Simulation summary

1. cubic elemental antimony in Pm-3m, No. 221: TPSS (remark: doubtful) DOS within ~0.4 eV of EF 0.503 states/eV per atom
2. GeSn3O8 in P2/m: PBEsol+U electron band mass 0.18 m_0